Cl substituting for Se (site 2 of 3) in Sb4SSe3I4 in Pm (1 in 6) was studied in r²SCAN+D3(BJ) (remark: doubtful: it includes the strain energy of another functional's geometry), where its ΔE_sub equals 0.45 eV. ordered Mg₀.₅Cd₀.₅Cr₂Se₄ in F-43m, no. 216 was studied in MACE-MPA-0 (machine-learned potential), where its bulk elastic modulus equals 65 GPa. A neutral arsenic vacancy (next to 2 As, 2 Hf and 3 Zr) in ordered Hf₀.₅Zr₀.₅As₂ in Pmn2₁, no. 31 (24-atom cell) was studied in RPBE, where its density of states within about 0.4 eV of the Fermi energy equals 0.291 states/eV per atom. NiPd in P4mm, no. 99 was studied in DFT (LDA) (remark: doubtful: the average over energy may be far from the value at the Fermi level itself, and can even change the other way), where its spin polarisation in the vicinity of the Fermi level equals -54.26 %.